Simulation summary

## amorphous SiO2 with 4.1 OH per nm², reaction [C2H3O2]* + Hf(NEtMe)4 → NEtMe* + [C2H3O2]Hf(NEtMe)3 (Hf(NEtMe)4 = tetrakis(ethylmethylamido)hafnium) at a full inhibitor layer of acetic acid (bound by AcOH + OH* → C2H3O2* + H2O; 3.4 per nm²), 1.45 nm² cell, gas at 10 Pa
transition-state theory on HSE06-D3(BJ)//r²SCAN+rVV10 results
remark: not checked against measurements; an unconfirmed saddle; one patch of a glass that a learned potential made; the slab has a lower form; with estimated vibrations
log10 of the net rate per site in s⁻¹ at 150 °C, ignoring competing reactions: -7.8
log10 of the net rate per site in s⁻¹ at 250 °C, ignoring competing reactions: -7.8
log10 of the net rate per site in s⁻¹ at 350 °C, ignoring competing reactions: -7.8